Calculated properties

crystal & system & theory & remark & energy relative to the same capacitor with the film in the polar phase [meV per formula unit] \\
\hline
a shorted capacitor of tetragonal (P42/nmc) ZrO2 (100) between Rh(110) electrodes & 8 cation planes thick, clamped to the polar phase's lattice, pseudocubic indices, fourfold axis in the plane along the polar phase's long axis, fcc Rh strained to fit the film, abrupt single-domain model & PBEsol with a finer k-mesh on r2SCAN+rVV10 geometries & not checked against measurements & 49 \\